Calculated properties

the reaction CH2NH2* → CH2* + NH2* on Ru(10-11) by harmonic transition-state theory on RPBE//rev-vdW-DF2 -> log10 k_fwd (s⁻¹) at 200 °C 2.5, log10 k_fwd (s⁻¹) at 300 °C 4.4, log10 k_fwd (s⁻¹) at 400 °C 5.8, lg(k_rev/s⁻¹) at 300 °C, site-normalised, unit coverages -2.7
reaction Rh(acac)* + O* → Rh(CH3C(O)CHC(CH2)O)* + OH* on Rh(211), acac: acetylacetonate by harmonic transition-state theory on RPBE//rev-vdW-DF2 -> 200 °C forward rate constant per site at unit coverages, log10(k/s⁻¹) -1.7, 300 °C forward rate constant per site at unit coverages, log10(k/s⁻¹) 0.7, 400 °C forward rate constant per site at unit coverages, log10(k/s⁻¹) 2.4, lg(k_rev/s⁻¹) at 300 °C, site-normalised, unit coverages -2.6
Mo(NH₂)Cl* → MoCl* + NH₂* on the Mo/N-terminated β-Mo₂N(001) surface by harmonic transition-state theory on r2SCAN+rVV10//rev-vdW-DF2 (remark: the same calculation in rev-vdW-DF2 missed its lab check on barriers; the program warned about an electronic state) -> log10 k_fwd (s⁻¹) at 200 °C 1.3, log10 k_fwd (s⁻¹) at 300 °C 3.5, log10 k_fwd (s⁻¹) at 400 °C 5.1
the reaction BH2Cl* → BHCl* + H* on Mo(321) by harmonic transition-state theory on optB88-vdW//rev-vdW-DF2 (remark: the same calculation in rev-vdW-DF2 missed its lab check on barriers; further bonds break past the saddle) -> log10 k_fwd (s⁻¹) at 200 °C 10.9, log10 k_fwd (s⁻¹) at 300 °C 11.4, log10 k_fwd (s⁻¹) at 400 °C 11.8, lg(k_rev/s⁻¹) at 300 °C, site-normalised, unit coverages 7.5, log10 of the probability of reaction per surface impingement from the gas at 300 °C 0.0
(CH₃)₃CN ligand loss from Ta((CH₃)₃CN)(NH₂)* to give Ta(NH₂)* and (CH₃)₃CN* on the N-terminated ε-TaN(10-11) surface by harmonic transition-state theory on optB88-vdW//rev-vdW-DF2 (remark: the same calculation in rev-vdW-DF2 missed its lab check on barriers) -> log10 k_fwd (s⁻¹) at 200 °C 0.8, log10 k_fwd (s⁻¹) at 300 °C 3.0, log10 k_fwd (s⁻¹) at 400 °C 4.6, lg(k_rev/s⁻¹) at 300 °C, site-normalised, unit coverages 5.5
reaction CH3OH* → CH3* + OH* on Ir(111) precovered with 1.9 (EtCp) per nm², surface cell area 1.61 nm² by harmonic transition-state theory on r2SCAN+rVV10//rev-vdW-DF2 (remark: the same calculation in rev-vdW-DF2 missed its lab check on clean surfaces' barriers) -> log10 k_fwd (s⁻¹) at 200 °C -8.0, log10 k_fwd (s⁻¹) at 300 °C -4.5, log10 k_fwd (s⁻¹) at 400 °C -2.0, lg(k_rev/s⁻¹) at 300 °C, site-normalised, unit coverages -6.8, log₁₀ of the reaction probability per gas-surface collision at 300 °C, without blocking by the layer -14.3